An In atom (bonded to 6 O; to 5 O without the defect; 2.80 Å from the defect) at interstitial H (charge -1; as a hydroxyl; nearest metals Ga at 2.4 Å, Ga at 2.5 Å, Zn at 2.5 Å, Ga at 2.8 Å and In at 2.8 Å) in amorphous InGaZnO₄ generated with a cooling rate of 3 K/ps was studied in LAK on r²SCAN geometries (remark: such values missed their lab check, which had only other elements; a learned potential made the glass; the structure isn't a minimum in HSE06; metals trap two of the electrons, and in HSE06 such forms are almost never as stable as charge +1; includes a lasting rearrangement of the glass), where its ¹¹⁵In quadrupole coupling C_Q (eQV_zz/h) equals 98 MHz.